MgAg2MnO4 (P2/m) | DFT-PBEsol (remark: doubtful: the gap is so narrow that the bands may be inverted) | m_h* (harmonic average over directions) 0.708 m_e
MgAl2PbO6 (R3) | DFT-r2SCAN (remark: doubtful) | m_h* (harmonic average over directions) 4.357 m_e
Al2B4As3PSb2 (Cm), +3% uniaxial strain along [010] | DFT-r2SCAN | m_h* (harmonic average over directions) 0.254 m_e | ΔE vs. the undeformed cell 8.671 meV per atom | axial stress under uniaxial loading (tensile positive) 5.047 GPa
NaBaHfNbO6 (F-43m) | DFT-PBEsol (remark: doubtful) | m_h* (harmonic average over directions) 1.456 m_e
C6Br6 (P2_1/c), -1.5% (100) biaxial strain | r2SCAN+D3(BJ) | m_h* (harmonic average over directions) 1.953 m_e | ΔE vs. the undeformed cell 0.734 meV per atom | ⟨σ_∥⟩ (tension positive) -0.374 GPa
SbPTe2S4 (P1), fixed AsPTe2S4 cell | DFT (LDA) | m_h* (harmonic average over directions) 0.605 m_e
Sr2CaGa2P4 (P1), +1.5% [100] uniaxial strain, lateral dimensions fixed | DFT-r2SCAN | m_h* (harmonic average over directions) 0.356 m_e
HgAs2 (Pna21) | LAK (remark: doubtful) | m_h* (harmonic average over directions) 0.346 m_e
LaYAl2O6 (Imm2), at 12 GPa | DFT-PBEsol (remark: doubtful) | m_h* (harmonic average over directions) 1.014 m_e
Na4CuI5 (R-3m) | mBJ (remark: doubtful) | m_h* (harmonic average over directions) 2.764 m_e
Ba3Tl2P4 (C2/c) | DFT-r2SCAN | m_h* (harmonic average over directions) 0.379 m_e
SrCaMgPAs (Cmc2_1) | PBEsol+D3(BJ) | m_h* (harmonic average over directions) 0.528 m_e
Ba2GeSe2S2 (P21/m) | vdW-DF-cx (remark: doubtful) | m_h* (harmonic average over directions) 0.461 m_e
C9H5N (P-1), -1.5% (010) biaxial strain | r2SCAN+D3(BJ) (remark: doubtful) | m_h* (harmonic average over directions) 3.327 m_e
Ba3ZnSe4 (R-3c) | AM05 | m_h* (harmonic average over directions) 0.520 m_e
PS3F (Pc), +2.4% (100) biaxial strain | r2SCAN+D3(BJ) | m_h* (harmonic average over directions) 1.240 m_e | ΔE vs. the undeformed cell 1.427 meV per atom | ⟨σ_∥⟩ (tension positive) 0.551 GPa
BeSc2SiN4 (I-42m), fixed BeAl2SiN4 cell | MS1 | m_h* (harmonic average over directions) 1.295 m_e
Ca2AuO2Cl (R-3m), +2% biaxial strain in (0001), no Poisson relaxation | rSCAN (remark: doubtful) | m_h* (harmonic average over directions) 7.362 m_e
CdAl4SbAs3Se (Pm) | DFT-PBEsol | m_h* (harmonic average over directions) 0.267 m_e
C2H4N2S2 (P2_1/c) | rVV10 (remark: doubtful) | m_h* (harmonic average over directions) 2.476 m_e
SrLa2Te2F4 (I4/mmm) | PBEsol+D3 | m_h* (harmonic average over directions) 0.416 m_e
CaBi2TiO6 (R3) | DFT-PBEsol | m_h* (harmonic average over directions) 2.160 m_e
MgCdHg2Te4 (Pmm2) | DFT-PBEsol (remark: doubtful: the gap is so narrow that the bands may be inverted) | m_h* (harmonic average over directions) 0.072 m_e
Au2HgSiS3Se (Cm) | DFT-PBEsol (remark: doubtful: the gap is so narrow that the bands may be inverted) | m_h* (harmonic average over directions) 0.351 m_e